DFT results

Calculations on the gas-phase reaction FeI → Fe + I with CCSD(T)//PBE0-D3(BJ) (remark: a ground state's spin is unsure; a large T1 diagnostic) yield a bond-breaking enthalpy at 298 K of 172.8 kJ/mol.

Calculations on (La, Nb)-codoped t-HfO$_{2}$ (P42/nmc) with dopants on 12.5% and 12.5% of cation sites, respectively (zero pressure, one Hf$_{24}$La$_{4}$Nb$_{4}$O$_{64}$ SQS) with hybrid DFT (HSE06) (remark: not checked against measurements; the tetragonal cell is distorted, and is tetragonal only on average) yield a shortest pseudocubic lattice parameter of 5.137 Å, a second-longest pseudocubic lattice parameter of 5.156 Å and a longest edge of the pseudocubic cell of 5.291 Å.

Calculations on CH$_{3}$N(C)CH$_{2}$C(ads) on Ni(111) with rev-vdW-DF2 yield an adsorbate net charge from Bader charge analysis of -0.54 e, a work-function difference between the surface with and without the adsorbate, one adsorbate per 0.85 nm² of -1.34 eV and a largest harmonic frequency of the adsorbed species of 3042 cm⁻¹.

Calculations on Si–C scission (cluster: SiF$_{3}$-CH$_{3}$, model for: low-k SiCOH, etchant: aq. HF with H$_{3}$O⁺) (reactants plus 3 explicit H2O, preformed etchant complex conc. 1 M, associative mechanism) with ωB97M-V/C-PCM//B3LYP-D4 (remark: this method missed its lab check; the change with temperature is unreliable) yield a log10 of the pseudo-first-order Eyring rate constant per bond in s⁻¹ at 80 °C and 1 mol/L preassociated etchant of -13.1.